Simulation summary

* AlGaIn₂As₃N in Pm, monoclinic: DFT (PBE) ΔE_mix vs. Pm In₂GaAlN₄ and Pm In₂GaAlAs₄ 64.77 meV/atom
* AlGaIn₂AsN₃ in Pm, monoclinic: DFT (PBE) ΔE_mix vs. Pm In₂GaAlN₄ and Pm In₂GaAlAs₄ 90.53 meV/atom